DFT results

At the DFT-PBEsol level, Au substituting for Zn in ScZr2Rh4Zn [R-3m] (1 in 4) shows a density of electronic states g(E) within roughly 0.4 eV on either side of the Fermi level of 0.545 states/eV per atom.
At the r2SCAN+SOC level, Cu3Au-type Ni₃Sn shows a density of electronic states g(E) within roughly 0.4 eV on either side of the Fermi level of 0.767 states/eV per atom.
At the DFT-PBEsol level, a neutral vacant Sn site (Va_Sn) in Mg₂ScSn [P4/mmm] (periodic cell with 32 atoms) shows a density of electronic states g(E) within roughly 0.4 eV on either side of the Fermi level of 0.488 states/eV per atom.
At the HSE12 level, a neutral Te-on-Sc antisite (9-fold site) in Sc5Si2Te [Fmmm] (32-atom cell) shows a density of electronic states g(E) within roughly 0.4 eV on either side of the Fermi level of 0.668 states/eV per atom.